With RPBE//rev-vdW-DF2, we obtain for the reaction 5 PtSi(s) + Pt(acac)2(g) → 3 Pt2Si(s) + 2 SiO2(s) + 13/2 C(s) + 7/2 CH4(g) (acac: acetylacetonate) (remark: this method missed its lab check, putting depositions too far uphill) an electronic reaction energy of -11.57 eV, a reaction free energy with each gas at 1 bar (200 °C) of -12.60 eV, a reaction free energy with each gas at 1 bar (300 °C) of -12.78 eV and a reaction free energy with each gas at 1 bar (400 °C) of -12.94 eV.
With r2SCAN on r2SCAN+rVV10 geometries, we obtain for a C atom (in C6H16NSi; bonded to H, 2 C and N; one of 2 alike) of reacted SiH3(NiPr2) (split into C6H16NSi (on Si) and H (on Si)) on unpassivated silicon (100) in the p(2×2) tilted-dimer structure (coverage 0.85 × 10¹⁴ cm⁻²) (remark: other products may be lower) a Bader charge of C (ground state) of 0.29 e, a Bader charge of C (with the core hole, counting its charge) of -0.77 e, an adsorbate's gain of Bader electrons with the core hole (which overstates the charge transfer) of 0.30 and a range of the initial-state C 1s shifts over the like atoms (highest less lowest) of 0.24 eV.
Calculations on the aqueous-phase reaction between HF and Si(OH)2(OSiH3)(CH2SiH3) forming SiH3(OH) and SiF(OH)2(CH2SiH3) (in pure water, 1 M undissociated molecules, continuum solvation only) with ωB97M-V/SMD//B3LYP-D4 (remark: checked against only a few measurements; the continuum hydrates HF too weakly) yield a Gibbs energy of reaction at 25 °C of -32.7 kJ/mol and an electronic energy of reaction of -24.3 kJ/mol.
With PBEsol on r2SCAN geometries, we obtain for Co diffusing by the vacancy mechanism in ZrN [Fm-3m] (on the N sublattice, in a pair with one N vacancy) (remark: the same calculation in r2SCAN missed its lab check) an activation energy of diffusion at a fixed vacancy concentration of 2.89 eV.
With PBE0-D3(BJ) on r2SCAN+rVV10 geometries, we obtain for the reaction P=O + HF → P(F)-OH of one molecule with one P=O bond in borophosphosilicate glass (BPSG) with 3 B and 2 P atoms per 14 Si atoms (Si28B6P4O75 cell) (at a 1.45 Å bond chosen as representative, where the P under attack has four O neighbors at 1.45, 1.54, 1.57 and 1.60 Å and the O of the double bond is bonded to 1 P) (remark: the glass is a bond-switching model; the highest of 2 saddles) a calculated gap of the cell at Γ (at the transition state) of 7.84 eV.
With optB88-vdW//rev-vdW-DF2, we obtain for the reaction CH2CC* → CH2C* + C* on Al-terminated Al3Ti(110) (remark: the same calculation in rev-vdW-DF2 missed its lab check; the saddle has no imaginary mode on a rigid slab) an activation barrier from the adsorbed reactant of 0.97 eV.
With r2SCAN with HSE06 band edges, we obtain for a B_Al center in AlN a highest stable charge of 1 e and a lowest stable charge of 0.00 e.
Calculations on a full inhibitor layer of aniline (bound by aniline + OH* → C6H6N* + H2O) on hydroxylated hexagonal La2O3(0001), with 10.0 OH per nm² (1.20 nm² cell, 3.3 molecules per nm²) with ωB97M-V//r2SCAN+rVV10 (remark: r2SCAN+rVV10 missed its lab check on layers' densities and losses; sensitive to the site; the full layer is unfavourable at 200 °C and 100 Pa; the slab has a lower form) yield a mean reaction energy per molecule of 0.32 eV and a reaction energy of putting back the most weakly held molecule of 0.56 eV.
Calculations on the reaction AlMe2(OiPr) → AlMe(OiPr)* + Me* (AlMe2(OiPr) = isopropoxodimethylaluminium) on bare Co(0001) (0.84 nm² cell) with optB88-vdW//r2SCAN+rVV10 (remark: not checked against measurements) yield a reaction energy (from the separated reactants to the adsorbed products) of -1.92 eV.
Calculations on a Li_Zr center in baddeleyite (ZrO2) (total spin moment of 1 μB in the 0 charge state and 0 μB in the -1 charge state) with HISS (remark: such values missed their lab check) yield an emission width at 0 K (electron capture at charge 0) of 0.64 eV.
Calculations on the reaction N-H* + SiCl4 → N-SiCl3* + HCl (first ligand exchange) on α-cristobalite SiO2(101) with a surface NH2 density of 4.9 nm⁻² (computational cell spanning 1.63 nm^2) with r2SCAN+rVV10 (remark: the surface is metastable, as it has a lower form) yield a calculated gap of the thin slab with its surface states (before the step) of 5.43 eV and a calculated gap of the thin slab with its surface states (after the step, with any gaseous product gone) of 5.30 eV.
Calculations on a Ga atom (with a share of the trapped electrons; neighbours O at 1.88, 1.91 and 1.95 Å; nearest metal Ga at 2.51 Å; 3.58 Å from the defect) at interstitial H (charge -1; as a hydroxyl; nearest metals Ga at 2.4 Å, Ga at 2.6 Å, Ga at 2.7 Å, Ga at 2.8 Å and Ga at 2.9 Å) in amorphous form of Ga2O3 with LAK on r2SCAN geometries (remark: such values missed their lab check; a learned potential made the glass; metals trap two of the electrons, and in HSE06 such forms are almost never as stable as charge +1; includes a lasting rearrangement of the glass; the sign means little, as η is near 1) yield a quadrupole coupling C_Q of ⁷¹Ga of -26.1 MHz and a field-gradient asymmetry η of 0.96.